Calculated properties

[r2SCAN+U+rVV10] monoclinic nickel titanium chloride (Ni₃Ti₅Cl₂₄) in C2/m, No. 12: E_f = -1.53 eV atom⁻¹
[r2SCAN] triclinic Ni₂Co₂SeS₇ in P1, No. 1: E_f = -0.41 eV atom⁻¹